Calculations on the etch step (*Si)(*SiH)SiI2 + I2(g) → (*Si)SiI3 + *SiHI (I2 breaking the Si-Si chain bond; once the site has reacted with 1 HI) on Si(110), with one H on each top Si atom (1.25 nm² cell) with r²SCAN+rVV10 (remark: not checked against measurements; other bonds change too) yield a reaction energy (from the separated reactants to the product) of -2.76 eV.
With transition-state theory on RPBE with r²SCAN+rVV10's prefactor, we obtain for one Sb adatom at the A step of Re(0001), the step with a square microfacet (remark: the same calculation in r2SCAN+rVV10 missed its lab check on barriers) a rate per path of hopping along the step's foot (25 °C) of 0.044 s⁻¹, a rate per path of hopping along the step's foot (100 °C) of 27 s⁻¹, a rate per path of hopping along the step's foot (250 °C) of 41000 s⁻¹ and a rate per path of hopping along the step's foot (400 °C) of 2.4e+06 s⁻¹.
With LAK on r²SCAN geometries, we obtain for amorphous In-Ga-Zn oxide (In:Ga:Zn = 4:1:1) (defect-free) (remark: such values missed their lab check; a learned potential made the glass) a mean size of the quadrupole coupling C_Q of ⁶⁷Zn (highest of 7 quenched samples) of 31.0 MHz, a scatter (1σ) of the mean size of the quadrupole coupling C_Q of ⁶⁷Zn (over 7 quenched samples) of 4.2 MHz, a mean size of the quadrupole coupling C_Q of ⁷¹Ga (mean over 7 quenched samples) of 15.9 MHz, a mean size of the quadrupole coupling C_Q of ⁷¹Ga (lowest of 7 quenched samples) of 13.6 MHz, a mean size of the quadrupole coupling C_Q of ⁷¹Ga (highest of 7 quenched samples) of 18.0 MHz and a scatter (1σ) of the mean size of the quadrupole coupling C_Q of ⁷¹Ga (over 7 quenched samples) of 1.6 MHz.
With ωB97M-V/C-PCM//B3LYP-D4 with no outer waters, we obtain for Zr(OH)$_{4}$(H$_{2}$O)$_{2}$ + C$_{9}$H$_{7}$NO = Zr(C$_{9}$H$_{6}$NO)(OH)$_{3}$(H$_{2}$O) + 2 H$_{2}$O (aqueous) (ligand, in any protonation state: 8-hydroxyquinolinate) (remark: not checked against measurements, and ωB97M-V/SMD's mean absolute error on binding constants is 9.3 log units) a log10 of the equilibrium constant at 25 °C of 7.7.
With r²SCAN-D4/SMD//B3LYP-D4, we obtain for HF attack on a GaCl$_{2}$(H$_{2}$O)-OGa(OH)$_{2}$(H$_{2}$O) cluster representing Ga$_{2}$O$_{3}$ with Ga–O bond rupture in aqueous medium (3 additional explicit water molecules, 1 M etchant, pathway in which the metal first binds the incoming group) (remark: this method missed its lab check; the metal has fewer neighbors than in many solids, so may react far more easily than its film; the metal may hold too few waters; ωB97M-V's barriers on metals are below measured ones; forms with a further bridge, which can be much lower, were left out) a Gibbs energy barrier at 25 °C (largest rise from the reactants or any minimum reached first) of 24.9 kJ/mol and a log10 of the Eyring rate per bond in s⁻¹ (25 °C, 1 mol/L of etchant) of 8.4.
With DFT-r2SCAN, we obtain for a cobalt-for-zinc substitution in wurtzite ZnO (P6$_{3}$mc) (charge state +1, 4 unpaired electrons) a distance from Co to O (the 3 nearest O) of 1.88 Å, a stretching force constant between Co and O (the 3 nearest O) of 8.7 eV/Å², a distance from Co to O (the 4th nearest O) of 1.90 Å and a stretching force constant between Co and O (the 4th nearest O) of 8.6 eV/Å².
Calculations on an O atom (neighbours Zn at 1.96 Å (which has 4 O), In at 2.12 Å (6 O), In at 2.22 Å (6 O), In at 2.32 Å (5 O); 2.15 Å from the defect) at an O vacancy (charge 0; the missing O was bonded to 3 In and 1 Zn; nearest metals In at 1.8 Å, Zn at 2.1 Å, In at 2.3 Å, In at 2.3 Å and Ga at 3.3 Å) in amorphous 2:1:1 indium-gallium-zinc oxide (1 eV broadening applied, energy calibrant: measured ZnO peak) with r²SCAN with a full core hole (remark: not checked against measurements; a learned potential made the glass) yield a peak cross-section of the O K-edge absorption (1st of 3 peaks) of 0.93 Mb, a peak cross-section of the O K-edge absorption (2nd of 3 peaks) of 0.68 Mb and a peak cross-section of the O K-edge absorption (3rd of 3 peaks) of 0.41 Mb.
With rev-vdW-DF2, we obtain for an ordered monolayer of the carboxylic acid C12H24O2 (R-COOH → RCOO* + ½ H2, R = undecyl) on bare Rh(111) (4.02 molecules per nm², 1 per cell) a number of gauche bonds in the tails of 0 per cell, a mean number of bonds to the surface of 2 per molecule and a mean bond length from the molecule's O to the surface's Rh of 2.08 Å.
Calculations on the 11 O atoms (those within 4 Å of the defect) at an O vacancy (charge +2; the missing O was bonded to 2 In and 2 Zn; nearest metals In at 2.4 Å, Zn at 2.5 Å, Zn at 2.7 Å, In at 2.8 Å and Zn at 2.9 Å) in amorphous In-Zn-O with In:Zn = 1:2 with DFT-r2SCAN (remark: not checked against measurements; a learned potential made the glass; includes a lasting rearrangement of the glass; without the cell's charged background, about 0.2 eV higher per unit of positive charge) yield a mean initial-state O 1s binding-energy shift (relative to the same atoms without the defect) of 0.16 eV.
Calculations on the manganese–phosphorus complex (Mn$_{Ga}$–P$_{N}$) in wurtzite GaN (charge 0, spin 2, about C3v symmetry, nucleus: Ga with 3 N at 1.93 to 1.94 Å and 1 P at 2.24 Å, 3.74 Å from the atom with the most spin, mean of 3 alike) with DD-PBE0 on HSE06 geometries (remark: the isotropic part lacks core polarization) yield an isotropic ⁶⁹Ga hyperfine coupling a of 12.7 MHz and an axial ⁶⁹Ga hyperfine coupling b (A∥ = a + 2b) of 1.23 MHz.
Calculations on an O atom (bonded to Ru; one of 3 alike) of intact adsorbed RuO4 on fluorinated monoclinic HfO$_{2}$(001) surface with 7.6 bridging F atoms per nm² (coverage 0.95 × 10¹⁴ cm⁻²) with r²SCAN ΔSCF on r²SCAN+rVV10 geometries (remark: its lab check passed, but had no case like this; one of several forms of this termination; the surface is metastable, as it has a lower form; less sure, as electrons probably drifted into a level that the hole pulls down) yield a core-level O 1s binding energy (from the vacuum level of the adsorbate-free surface, calibrated to one measured line) of 538.20 eV, a core-level O 1s binding-energy shift (relative to the substrate's own line) of 1.76 eV and a final-state (screening) part of the O 1s shift (relative to the substrate's own line) of -0.83 eV.
Calculations on an ordered monolayer of the thiol C6H5F9S (R-SH → RS* + ½ H2, R = 1H,1H,2H,2H-perfluorohexyl) on pristine Pt(111) (coverage 3 molecules nm⁻², 1 per surface cell) with optB88-vdW on rev-vdW-DF2 geometries (remark: not checked against measurements) yield a reaction energy per molecule (from the uncoated surface and the gas, negative if favourable) of -2.22 eV.
Calculations on the elementary step SiH$_{3}$N(CH$_{3}$)$_{2}$* → SiH$_{2}$N(CH$_{3}$)$_{2}$* + H* on NiSi(111) (Ni/Si termination) precovered with 1.9 ethylcyclopentadienyl (EtCp) per nm² (lateral cell area: 1.54 nm²) with rev-vdW-DF2 (remark: this method missed its lab check on clean surfaces' barriers; the saddle has no imaginary mode on a rigid slab; any barrier to entering the layer is left out; the saddle is mainly another motion than the bond's breaking) yield an energy of the transition state relative to the gas-phase reactant of -0.63 eV.
With DFT-r2SCAN, we obtain for a C_3≡N configuration, N substituting for the dangling-bond Si, near the SiO$_{2}$/4H-SiC(11$\bar{2}$0) interface (site 0.8 Å into 4H-SiC from slab interface 2) (remark: one site in one model; the same calculation in HSE06 missed its lab check) a transition level above valence band of 4H-SiC (+1/0) of 0.67 eV.
Calculations on an O atom (bonded to 4 Zn; 3.68 Å from the defect) at interstitial H (charge +1; as a hydroxyl; nearest metals Zn at 2.2 Å, Zn at 2.4 Å, Zn at 2.5 Å, Zn at 2.6 Å and Zn at 3.0 Å) in amorphous In-Zn-O with In:Zn = 1:5 with LAK on r²SCAN geometries (remark: such values missed their lab check; a learned potential made the glass; includes a lasting rearrangement of the glass) yield a quadrupole coupling C_Q of ¹⁷O of 3.96 MHz.
Calculations on an osmium-for-silicon substitution in 4H-SiC (4H polytype, charge -1, spin 1/2, on the hexagonal site of Si, about Cs symmetry, nucleus: C with 4 Si at 1.88 to 1.90 Å, 4.77 Å from the atom with the most spin, mean of 2 alike) with PBEsol on HSE06 geometries yield an isotropic ¹³C hyperfine coupling a of 26.8 MHz, an axial ¹³C hyperfine coupling b (A∥ = a + 2b) of 1.19 MHz and a net spin on the atom (in its Voronoi cell) of 0.016 electrons.
Calculations on H diffusion along the coincidence interface of Mo(110) with bcc Ta(110) (9:8 coincidence cell, rotation angle 19.5°, Ta strained by 1.1% and 1.1%) with DFT-PBEsol (remark: the same calculation in r2SCAN missed its lab check; an idealized interface; the defect probably lies lower away from the interface; an atom of the conductor has entered the other material) yield a migration barrier of the interstitial H (along [-111]) of 0.30 eV and a migration barrier of the interstitial H (along [1-12]) of 0.30 eV.
With harmonic transition-state theory on r²SCAN+rVV10//rev-vdW-DF2, we obtain for the reaction TaH3Cp2* + H* → TaH2Cp2* + H2* on N-terminated ε-TaN(10-11) (remark: the same calculation in rev-vdW-DF2 missed its lab check on barriers; an adsorbate's ring lies on the surface, and has nearly left its metal; the barrier may be far too high, as the path may not begin at the reactant's lowest pose; no saddle, and the path may rise further; a reactant or product has no intact minimum) a log10 of the forward rate constant in s⁻¹ (200 °C, per site at unit coverages) of -19.5, a log10 of the forward rate constant in s⁻¹ (300 °C, per site at unit coverages) of -13.5 and a log10 of the forward rate constant in s⁻¹ (400 °C, per site at unit coverages) of -9.3.
Calculations on the gas-phase reaction WO$_{2}$Cl$_{2}$ + PH$_{3}$ → WO$_{2}$(PH$_{2}$)Cl + HCl with transition-state theory with Eckart tunneling on ωB97M-V//ωB97X-D3(BJ) (remark: this method missed its lab check on rates) yield a log10 of the rate constant in cm³ molecule⁻¹ s⁻¹ (100 °C, high-pressure limit) of -30.8, a log10 of the rate constant in cm³ molecule⁻¹ s⁻¹ (200 °C, high-pressure limit) of -27.1, a log10 of the rate constant in cm³ molecule⁻¹ s⁻¹ (300 °C, high-pressure limit) of -24.6 and a log10 of the rate constant in cm³ molecule⁻¹ s⁻¹ (400 °C, high-pressure limit) of -22.8.
Calculations on an In atom (with a share of the trapped electrons; neighbours O at 2.15, 2.16, 2.17 and 2.39 Å; nearest metal In at 2.96 Å; 2.18 Å from the defect) at an O vacancy holding one H (charge -1; as H on metal; the missing O was bonded to 3 In; nearest metals In at 1.8 Å, In at 2.2 Å, In at 2.2 Å, In at 2.9 Å and In at 3.6 Å) in amorphous In-Ga-Zn oxide (In:Ga:Zn = 10:1:1) with r²SCAN ΔSCF (remark: not checked against measurements; a learned potential made the glass; it may ionize in a larger cell; metals trap two of the electrons, and in HSE06 such forms are almost never as stable as charge +1; without the cell's charged background, about 0.2 eV higher per unit of positive charge) yield a core-level In 3d binding-energy shift (relative to its element's mean in the defect-free film) of -0.51 eV.
Calculations on Mo((CH3)3CN)2Cl2 adsorbed on Mo(110) precovered with 9.1 NH per nm² (1.75 nm² cell) with rev-vdW-DF2 (remark: this method missed its lab check on clean surfaces; the layer rearranges into a higher form than its reference, and a lower one may exist; an adsorbed state may be short-lived; it may split as it lands; the layer has a lower arrangement that the search missed) yield a change in adsorption energy from the clean surface (positive if weaker) of 2.16 eV.
Calculations on the band of the O-H stretch of OH bonded to Hf and two Zr (one mode per cell) at the reacting site before the step O-HfCl3* + H2O → O-HfCl2(OH)* + HCl (earlier: HfCl4 binds at O-H and loses Cl as HCl) on hydroxylated monoclinic ZrO2(-111), with 4.5 bridging OH per nm² (1.3 nm² cell) with rev-vdW-DF2 yield a mean length of the stretching bonds of 0.978 Å.
With DFT-r2SCAN, we obtain for N replacing O near the amorphous SiO$_{2}$/amorphous InGaZnO$_{4}$ interface (structural model 2) (depth in a-InGaZnO$_{4}$ = 1.5 Å, relative to interface 1) (remark: one site in one model; a metastable level in HSE06; the glass itself may hold the carrier; the defect moves or rebonds away from this site; an unsure charge correction; the same calculation in HSE06 missed its lab check) a transition level above valence band of amorphous InGaZnO4 (+3/+2) of 1.24 eV.
With DFT-r2SCAN, we obtain for an O atom (bonded to 4 In at 2.12 to 2.26 Å) in amorphous In-Zn-O with In:Zn = 5:1 (non-defective cell, melt-quench realization 4) (remark: such values missed their lab check; a learned potential made the glass) a quadrupole coupling C_Q of ¹⁷O of 2.10 MHz and a field-gradient asymmetry η of 0.68.
With DFT-r2SCAN, we obtain for Cl at the Σ9 (221)[1-10] symmetric tilt grain boundary in bcc W (substituting on the most compressed W site, one solute atom per 0.90 nm²) (remark: this method missed its lab check) a segregation energy from a substitutional site in bulk W (negative if bound) of -1.36 eV.
Calculations on the reaction Hf(CH3O)(MeCp)2(CH3)(g) + 2 SiH4(g) → HfSi2(s) + cyclo[C(CH2)CHCHCHCH](g) + 7/2 C2H2(g) + CO(g) + 15/2 H2(g) with r²SCAN+rVV10//rev-vdW-DF2 (remark: this method missed its lab check, putting depositions too far uphill) yield an electronic reaction energy of 14.18 eV, a reaction free energy with each gas at 1 bar (200 °C) of 6.46 eV, a reaction free energy with each gas at 1 bar (300 °C) of 5.11 eV and a reaction free energy with each gas at 1 bar (400 °C) of 3.75 eV.
Calculations on gaseous Se(NEt2)(OH) (name: (diethylamido)(hydroxo)selenium) with binary-encounter-Bethe (BEB) theory on Hartree-Fock orbitals with an ωB97M-V threshold (remark: not checked against measurements) yield a total electron-impact ionization cross section at 10 eV of 0.371 Å², a total electron-impact ionization cross section at 12 eV of 1.02 Å², a total electron-impact ionization cross section at 15 eV of 2.47 Å², a total electron-impact ionization cross section at 20 eV of 6.21 Å², a total electron-impact ionization cross section at 30 eV of 12.0 Å² and a total electron-impact ionization cross section at 50 eV of 17.0 Å².
With ωB97M-V/SMD//B3LYP-D4 with no outer waters, we obtain for the aqueous conversion of [MoO3(C6H5O)(OH)]²⁻ (distorted trigonal bipyramidal, singlet, ligand bound by 1 phenolic O) to [MoO3(C6H5O)(OH)]²⁻ (trigonal bipyramidal, singlet, ligand bound by 1 phenolic O) (ligand, in any protonation state: phenolate) (remark: not checked against measurements) a standard Gibbs energy change at 25 °C of 13.4 kJ/mol.
Calculations on Ga$_{2}$(C$_{3}$H$_{7}$S)$_{6}$(s) (C$_{3}$H$_{7}$S = CC(C)[S-], SMILES) (P$\bar{1}$ molecular solid, Z(prim) = 1, packing assumed isostructural with the Al analogue (hypothetical), ordered approximant of a disordered structure) with rev-vdW-DF2 yield a lowest optical phonon wavenumber at Γ of 35 cm-1.
With r²SCAN + transition-state theory, we obtain for amorphous SnO$_{2}$ containing an H_i defect (S5 (156-atom structural model)) (remark: a learned potential made the glass; the activation energy is too high, to judge by measurements on In-Ga-Zn oxides) a log10 of the defect's diffusivity in cm²/s (charge +1, at 100 °C) of -14.9, a log10 of the defect's diffusivity in cm²/s (charge +1, at 200 °C) of -12.2, a log10 of the defect's diffusivity in cm²/s (charge +1, at 300 °C) of -10.4 and a log10 of the defect's diffusivity in cm²/s (charge +1, at 400 °C) of -9.2.
With PW6B95-D3(BJ)//ωB97X-D3(BJ), we obtain for the gas-phase abstraction Ru(acac)2(CO)2 + CH3 → Ru(CH3C(O)CHC(CH2)O)(acac)(CO)2 + CH4 (acac: acetylacetonate) (remark: the same calculation in ωB97M-V missed its lab check on activation energies) an activation enthalpy at 298 K (from separated reactants, doublet path) of 26.4 kJ/mol.
With LAK on r²SCAN geometries, we obtain for an O atom (bonded to 4 Ga; 3.78 Å from the defect) at interstitial H (charge -1; as a hydroxyl; nearest metals Ga at 2.6 Å, Ga at 2.6 Å, Ga at 2.8 Å, Ga at 3.4 Å and Zn at 3.4 Å) in amorphous 2:3:1 indium-gallium-zinc oxide (remark: such values missed their lab check; a learned potential made the glass; it may ionize in a larger cell; metals trap two of the electrons, and in HSE06 such forms are almost never as stable as charge +1; the sign means little, as η is near 1) a quadrupole coupling C_Q of ¹⁷O of 2.48 MHz.